{"formula": "4H-SiC", "case": "pair made of B at the Si position and Cl at the C position, 4H polytype, charge -1, spin 1/2, on the hexagonal site of C and the quasi-cubic site of Si, about C1 symmetry, nucleus: Si with 3 C at 1.83 to 1.84 Å and 1 Cl at 2.44 Å, with the most spin", "xc": "HSE06", "remark": "the isotropic part lacks core polarization", "²⁹Si HFC A_xx (principal value of smallest magnitude) [MHz]": -65.7, "middle principal silicon-29 HFC value by magnitude [MHz]": -65.8, "largest-magnitude principal value of the ²⁹Si hyperfine tensor [MHz]": -191}
{"formula": "diamond cubic Si", "sg": "Fd-3m", "case": "substitutional Be dopant, charge -1, spin 1/2, about Cs symmetry, nucleus: Si with 1 Be at 2.21 Å and 3 Si at 2.35 to 2.38 Å, 3.64 Å from the atom with the most spin, mean of 2 alike", "xc": "HSE06", "remark": "probably depends on the cell's size; the isotropic part lacks core polarization", "²⁹Si HFC A_xx (principal value of smallest magnitude) [MHz]": -5.43, "middle principal silicon-29 HFC value by magnitude [MHz]": -5.94, "largest-magnitude principal value of the ²⁹Si hyperfine tensor [MHz]": -17.9}
{"formula": "β-Si3N4", "sg": "P63/m", "case": "Mg on Si's site next to P on Si's site, charge 0, spin 1/2, about C1 symmetry, nucleus: Si with 4 N at 1.72 to 1.74 Å, 1.74 Å from the atom with the most spin, mean of 2 alike", "xc": "HSE06", "remark": "the isotropic part lacks core polarization", "²⁹Si HFC A_xx (principal value of smallest magnitude) [MHz]": 28.1, "middle principal silicon-29 HFC value by magnitude [MHz]": 28.4, "largest-magnitude principal value of the ²⁹Si hyperfine tensor [MHz]": 29.2}
{"formula": "alpha-quartz SiO2", "sg": "P3221", "case": "pair made of Hf at the Si position and interstitial O, charge +2, spin 1, about C1 symmetry, nucleus: Si with 4 O at 1.56 to 1.90 Å, 2.73 Å from the atom with the most spin", "xc": "HSE06", "remark": "the isotropic part lacks core polarization", "²⁹Si HFC A_xx (principal value of smallest magnitude) [MHz]": -9.39, "middle principal silicon-29 HFC value by magnitude [MHz]": -9.52, "largest-magnitude principal value of the ²⁹Si hyperfine tensor [MHz]": -18.1}